Computed values

With r²SCAN0, we obtain for BeO (P42/mnm) (-0.5% uniaxial strain along [001]) a computed electronic band gap of 10.39 eV. When unstrained BeO (P63mc) is measured, the band gap is 10.5 eV (300 K, average over anisotropy).
Calculations on V4CN3 (P2/m) (cell parameters taken from Nb4CN3) with DFT (LDA) yield a computed electronic band gap of 0.00 eV.